DFT results

Task: estimate the DFT (r2SCAN) result for ZrAl2 (P6/mmm).
Answer: volume 17.9 Å³ per atom

Q: What does DFT (PBEsol) give for Ga3AlPAs3 (P3m1, #156)?
A: The volume is 22.0 Å³ per atom.

Q: What does DFT (PBEsol) give for Hf2TiN2 (R-3m, #166)?
A: The volume is 12.8 Å³ per atom.

Task: estimate the PET-OMAD-S (machine-learned potential) result for MgZnO2 (P-4m2, #115) (external pressure of 1.5 GPa).
Answer: volume 11.7 Å³ per atom